BSe, nanosheet, parallel-stacked bilayer, Se on top of B | HSE06+D3 | calculated band-gap energy: 3.29 eV
MnCoN2 [P-4m2, No. 115], 1/1 SL | r2SCAN | calculated band-gap energy: 0.00 eV
CoAgPtNiAl4 [Pmm2, No. 25], 2/2 SL | rVV10 | atomic volume: 13.9 Å^3/atom
ordered MoAs0.5P0.5 [Pmm2, No. 25], 3/3 SL | r2SCAN | mean nearest-neighbour (NN) distance of arsenic for a coordination number of 6: 2.532 angstrom
ScInTeSe [Pm], 1 + 1 superlattice | PBEsol | atomic volume: 25.1 Å^3/atom
AuAl [P21/m] | SCAN | electronic DOS in a window of about ±0.4 eV centered on the Fermi energy: 0.221 states/eV per atom
CsRbBr2Cl4 [R-3m, No. 166], 2/2 SL | HSE06 | ΔEf: -1.11 eV atom⁻¹
AgAlO2 [P6_3/mmc, No. 194] | SCAN | calculated band-gap energy: 1.87 eV [experiment: AgAlO2 (β, cristobalite type): band gap 2.95 eV]
V2Ru4ZnSi [P4/mmm, No. 123], 1/1 SL | AM05 (remark: doubtful: it includes the strain energy of another functional's geometry) | ΔEf: -0.48 eV atom⁻¹
Co3Ni [P4/mmm, No. 123] | PBEsol | ΔEf: 0.01 eV atom⁻¹
EuLiTeF [P4/nmm] | HSE06 | maximum spin magnetic moment on a single atom: 6.725 μ_B
YBiO3 [P3m1, No. 156], 1/1 SL | PBEsol | static dielectric constant κ: 35.8
CaRu2SiGe [I4mm, No. 107] | r2SCAN | ρ_calc: 6.523 g/cm^3 | nearest-neighbor distance averaged over all atoms: 2.541 angstrom | unit-cell edge length a: 4.225 angstrom | length of lattice vector c: 9.784 angstrom | mean nearest-neighbour (NN) distance of ruthenium for a coordination number of 4: 2.395 angstrom
BGe2As [I-42d, No. 122] | HSE06 | ΔEf: 0.03 eV atom⁻¹
Mn3Co [Pmmn] | r2SCAN | ΔEf: 0.39 eV atom⁻¹
Y3ZnN [P4/mmm, No. 123] | r2SCAN | ΔEf: -0.86 eV atom⁻¹
delafossite CuInO2 | r2SCAN | ΔEf: -1.33 eV atom⁻¹
NaSrHgBi [F-43m, No. 216] | r2SCAN | ΔEf: -0.72 eV atom⁻¹
Ag2Au2SnGeO4 [P-1], 2 + 2 superlattice | HSE06 | calculated band-gap energy: 1.71 eV
NiPtO4 [P-3m1, No. 164], 1/1 SL | EV93 | directionally averaged hole effective mass (harmonic mean): 2.453 m_e
CdCN2 [R-3m, No. 166] | rVV10 | ΔEf: -0.01 eV atom⁻¹
Zr8NiPtGa2 [P422, No. 89] | HSE06 | atomic volume: 19.9 Å^3/atom
Cs2LaScCd2S6 [Amm2, No. 38], 2/2 SL | PBEsol | median optical transition energy: 5.428 eV
InGa3P2As2 [P-4m2, No. 115] | r2SCAN | ΔEf: -0.44 eV atom⁻¹